At the r2SCAN meta-GGA level, the hafnium zinc nitride Hf₃ZnN (space group Cmcm) shows a magnetization M of 0.00 Bohr magnetons per atom.